formula, symmetry, system, measured, functional, remark, least direct gap by G0W0 from r2SCAN [eV], excess of the least direct gap over the band gap by G0W0 from r2SCAN [eV]
sodium yttrium sulfide (NaYS2), R-3m, start: r²SCAN, -, G0W0@r²SCAN, -, 4.88, 0.90
strontium zirconium trioxide (SrZrO3), P4/mbm, -, -, G0W0@r²SCAN, -, 5.65, 0.21
F2 Tl1, P21/c, start: r²SCAN, -, G0W0@r²SCAN, -, 4.52, 0.28
B2 sodium fluoride, -, -, NaF (Fm-3m): band gap 11.5 eV (approximate value), G0W0@r²SCAN, -, 11.95, 0.37
barium metaantimonate (BaSb2O6), P-31m, start: r²SCAN, -, G0W0@r²SCAN, -, 5.74, 0.14
Be1 Cs2 Se4 Zn2, C222, -, -, G0W0@r²SCAN, -, 3.94, 0.20
rubidium(I) oxide (Rb2O), P42/mnm, -, -, G0W0@r²SCAN, -, 1.71, 0.11
sodium monosulfide (Na2S), P63/mmc, start: r²SCAN, -, G0W0@r²SCAN, -, 3.87, 0.00
F2 Mg5 O4, P-3m1, start: r²SCAN, -, G0W0@r²SCAN, -, 8.30, 0.00
Ba1 Lu2 S4, Cmcm, start: r²SCAN, -, G0W0@r²SCAN, -, 2.97, 0.32
Ba2 Ir1 S6 Ta1, P-3m1, start: r²SCAN, -, G0W0@r²SCAN, -, 2.00, 0.24
B2 Cd1 O6 Pt1, R-3, start: r²SCAN, -, G0W0@r²SCAN, -, 4.47, 0.00
Lu2MgSe4, Fd-3m, start: r²SCAN, -, G0W0@r²SCAN, -, 3.05, 0.00
H2 Pd1 Rb2, I4/mmm, start: r²SCAN, -, G0W0@r²SCAN, -, 2.50, 0.19
Be2 Lu2 O7 Si1, P-421m, -, -, G0W0@r²SCAN, -, 7.80, 0.04
Cu1 K5 Sb2, R-3m, start: r²SCAN, -, G0W0@r²SCAN, -, 2.01, 0.15
cadmium pyrosulfate (CdS2O7), P-1, start: r²SCAN, -, G0W0@r²SCAN, -, 8.14, 0.02
Ba1 O2 Sr1, P4/mmm, start: r²SCAN, -, G0W0@r²SCAN, -, 3.75, 0.00
I2 N1 Na1 Sr2, P-3m1, start: r²SCAN, -, G0W0@r²SCAN, -, 3.23, 0.27
S3 Si1 Sr1, P212121, start: r²SCAN, -, G0W0@r²SCAN, -, 5.27, 0.27
BaB2O4, P212121, start: r²SCAN, -, G0W0@r²SCAN, -, 7.88, 0.02
Nb1 O6 Sr2 Tm1, Imm2, -, -, G0W0@r²SCAN, 4f levels left out, 5.13, 0.01
In2HfCl6, Fm-3m, start: r²SCAN, -, G0W0@r²SCAN, -, 5.46, 0.00
N2 Na1 Nb1, R-3m, -, -, G0W0@r²SCAN, -, 2.07, 0.28